underdense amorphous InGaZnO4 of density 4.75 g/cm³, O atom (bonded to 2 Ga and 1 Zn; 3.98 Å from the defect) at an O vacancy holding one H (charge -1; as H on metal; the missing O was bonded to 2 In and 1 Ga; nearest metals Ga at 1.8 Å, In at 2.2 Å, Zn at 2.7 Å, Ga at 3.0 Å and In at 3.2 Å) by DFT (r2SCAN) (remark: not checked against measurements; a learned potential made the glass; it may ionize in a larger cell; metals trap two of the electrons, and in HSE06 such forms are almost never as stable as charge +1; without the cell's charged background, about 0.2 eV higher per unit of positive charge; with the core hole its sign may differ) → initial-state O 1s binding-energy shift (relative to its element's mean in the defect-free film) 0.22 eV, initial-state O 1s binding-energy shift (relative to the same atom without the defect) 0.08 eV